First-principles data

| formula | system | functional | remark | NQCC C_Q for ¹⁷O [MHz] |
|---|---|---|---|---|
| a-InGaZnO4 at a low density of 5.24 g/cm³ | O atom (bonded to 1 In and 2 Ga; 3.10 Å from the defect) at interstitial H (charge -1; as H on metal; nearest metals In at 1.7 Å, Ga at 3.1 Å, Ga at 3.5 Å, Zn at 3.7 Å and Ga at 3.7 Å) | HSE06 on r2SCAN geometries | such values missed their lab check; a learned potential made the glass; usually not the lowest form at this charge | 6.78 |